Computed values

GaAl3N3As [P3m1] by BEEF-vdW -> average volume per atom 14.3 Å³ per atom
Rb4SeS5 [Cm, No. 8] by r2SCAN+D4 -> harmonic average of the effective mass of holes over crystal directions 2.854 m_0
LaIn2BiTe6 [Cm, No. 8] by HSE06+D3(BJ) -> calculated min. direct gap 1.165 eV
CdKRbO2 [I4mm, No. 107] by DFT-PBEsol -> minimum optical phonon frequency ω_min at the Γ point (imaginary modes negative) 64.52 1/cm
AuAl [Cm, No. 8] by BEEF-vdW -> DOS near E_F (about ±0.2 eV) 0.290 states/eV per atom
NiIrBa2 [R3m, No. 160] by HSE06+D3(BJ) (remark: doubtful: the run may have ended in a false, metastable or unconverged electronic or spin state) -> minimum optical phonon frequency ω_min at the Γ point (imaginary modes negative) -72.29 1/cm
chalcopyrite CdSnP2 [I-42d], +2.25% shear strain between [001] and [100] by DFT-r2SCAN (remark: without LO-TO splitting) -> highest Γ-point phonon frequency 345 1/cm
CuCoW2 [Pmm2, No. 25], same cell size and shape as W2CoPt by BEEF-vdW -> DOS near E_F (about ±0.2 eV) 0.881 states/eV per atom, ⟨v_F⟩ 3.108 10⁵ m/s